First-principles data

Q: What does r2SCAN+rVV10//rev-vdW-DF2 give for the reaction MoH2(EtCp)2* → MoH2(cyclo[C(CH2CH2)CHCHCHCH])(EtCp)* + H* on Mo(110) precovered with 9.1 H per nm² (1.75 nm² cell) (remark: the same calculation in rev-vdW-DF2 missed its lab check on clean surfaces' barriers)?
A: The transition-state energy relative to the gas-phase reactant is -3.92 eV and the ΔΔE_TS (covered − clean, each vs. gas phase) is 0.59 eV.

Task: estimate the r2SCAN+rVV10//rev-vdW-DF2 result for the reaction Rh(C2H4)2(Cp)* → Rh(C2H4)(Cp)* + C2H4* on Rh(211) precovered with 1.7 (Cp) per nm² (supercell area of 1.78 nm²) (remark: the same calculation in rev-vdW-DF2 missed its lab check on clean surfaces' barriers; the layer rearranges into a higher form than its reference, and a lower one may exist; the search may have missed a lower arrangement of the layer; the slab's lower magnetic state isn't used).
Answer: transition-state energy relative to the gas-phase reactant -3.27 eV